Simulation summary

When the band of the Si-O stretch of OH bonded to Si (one mode per cell) at the reacting site after the step O-H* + Ir(EtCp)(cod) → O-Ir(cod)* + EtCpH (cod = 1,5-cyclooctadiene) on α-cristobalite SiO2(101) surface with 4.9 single silanol groups per nm² (1.6 nm² cell) is calculated with rev-vdW-DF2 (remark: such values missed their lab check in r2SCAN+rVV10; the product may have lower forms), the ω_harm is 893 cm⁻¹.

When the H_i-O_Se associate in 2H-WSe2 in P63/mmc (2H polytype, at the measured lattice, charge +1, C3v symmetry, local vibrational mode: the 2nd highest of 4, a bend or wag of H across its bond to O, 2-fold degenerate) is calculated with r²SCAN, the harmonic vibrational wavenumber is 798 cm⁻¹, the harmonic frequency with the defect's H replaced by D is 607 cm⁻¹ and the harmonic vibrational frequency with ¹⁸O substituted for ¹⁶O at the defect O atom is 793 cm⁻¹.

We ran GGA-PBEsol on the band of the Al-Cl stretch of Cl bonded to Al (one mode per cell) at the reacting site after the step AlCl3 → AlCl2* + Cl* on adsorbate-free Rh(111) (1.0 nm² cell) (remark: such values missed their lab check in r2SCAN+rVV10; the product may have lower forms) and found that its ω_harm is 546 cm⁻¹.

We ran r2SCAN+rVV10 on the band of the C-O stretch of CO bonded to Ru (mixed with the C-O stretch of CO bonded to W; 2 modes per cell) at the reacting site after the step W(CO)5* → W(CO)4* + CO* (earlier: W(CO)6 dissociates at its bond to CO) on bare Ru(0001) (1.0 nm² cell) (remark: such values missed their lab check in r2SCAN+rVV10; the product may have lower forms) and found that its intensity-weighted mean harmonic frequency is 2015 cm⁻¹.